| compound | system | theory | remark | core-level Zr 3d5/2 binding energy (from the vacuum level of the adsorbate-free surface, calibrated to one measured line) [eV] |
|---|---|---|---|---|
| bare monoclinic-phase ZrO<sub>2</sub> (-111) substrate | surface Zr atom (bonded to 6 O and H, and to Si of the adsorbate; 1.3 Å below the adsorbate-free surface's top heavy atom) beside reacted Si2H6 (split into SiH3 (on O) and SiH3 (on Zr)), coverage 0.75 per nm² | PBEsol ΔSCF on r2SCAN+rVV10 geometries | its lab check passed, but had no case like this; its calibration, in a metal, may not carry over; other products may be lower; less sure, as electrons probably drifted into a level that the hole pulls down; less sure for a transition metal in a compound | 186.38 |